Computed values

Ta at the Σ = 9 (221)[1-10] symmetric tilt grain boundary in fcc Ir, solute coverage of 1.13 nm⁻² / RPBE (remark: the same calculation in r2SCAN missed its lab check) / segregation energy at the most stable site, relative to the most stable site in bulk Ir (negative = bound): -0.24 eV